Computed values

We ran r2SCAN+rVV10 on MoCl5 adsorbate on the (101) surface of α-cristobalite SiO2 with a single silanol coverage of 4.9 per nm² (coverage 0.61 per nm², intact) and found that its deformation energy of the substrate is 0.26 eV, its E_def(adsorbate) is 0.44 eV, its interaction energy between the distorted adsorbate and distorted surface is -1.68 eV, its non-local van der Waals contribution to the adsorption energy is -0.43 eV, its ZPE change on adsorption is 0.02 eV and its highest harmonic wavenumber of the adsorbate is 411 cm-1.